When an O atom (bonded to 2 In and 1 Ga; 2.97 Å from the defect) at an O vacancy holding one H (charge -1; as H on metal; the missing O was bonded to 2 In and 2 Ga; nearest metals Ga at 1.8 Å, In at 2.4 Å, Ga at 2.5 Å, In at 3.1 Å and In at 3.3 Å) in a-InGaZnO (In:Ga:Zn = 2:3:1) is calculated with HSE06 on r²SCAN geometries (remark: such values missed their lab check; a learned potential made the glass; it may ionize in a larger cell; metals trap two of the electrons, and in HSE06 such forms are almost never as stable as charge +1), the ¹⁷O quadrupolar coupling constant C_Q is 4.24 MHz.